Formula; Space group; System; Theory; Remark; Result; observed
monoclinic copper zinc silicon sulfide; Pc, no. 7; -; HSE06 hybrid DFT; -; theoretical lowest direct band-gap energy E_dir 3.102 eV; Cu2ZnSiS4 (wurtz-stannite, Pmn21): smallest direct gap = 3.39 eV (single crystal, E perpendicular to c, extrapolated to 0 K, piezoreflectance)
tetragonal CH₄N₂Se; P4̄2₁m, no. 113; -; HSE06+D3; -; theoretical lowest direct band-gap energy E_dir 4.699 eV; -
orthorhombic carbon disulphide; Cmce, no. 64; -; HSE06+D3; -; "theoretical lowest direct band-gap energy E_dir 4.255 eV; hole effective mass (harmonic mean over directions) 1.620 m0; median optical excitation energy 5.285 eV"; -
Ga4SiC4; P63mc; +0.75% biaxial strain in the (0001) plane; HSE06 hybrid DFT; -; theoretical lowest direct band-gap energy E_dir 2.795 eV; -
rhombohedral TlCdN₃O₆; R3, no. 146; -; DD-RSH-CAM; -; theoretical lowest direct band-gap energy E_dir 6.125 eV; -
orthorhombic ZrCu₂Cs₂Te₄; C222, no. 21; biaxial ε_∥ = -2.25%, (001) plane; HSE06 hybrid DFT; -; "theoretical lowest direct band-gap energy E_dir 2.413 eV; strain-induced change in total energy 6.602 meV atom⁻¹; ⟨σ_∥⟩ (tension positive) -1.131 GPa"; -
rhombohedral AlLaP₂O₆; R3̄m, no. 166; -; HSE06 hybrid DFT; -; theoretical lowest direct band-gap energy E_dir 4.412 eV; -
monoclinic ordered WS₀.₇₅Se₁.₂₅; Pm, no. 6; biaxial ε_∥ = -1.6%, (001) plane; GFN1-xTB (tight binding); doubtful: it relaxed to a cell whose proportions differ from the given one's by over 8%; theoretical lowest direct band-gap energy E_dir 1.453 eV; -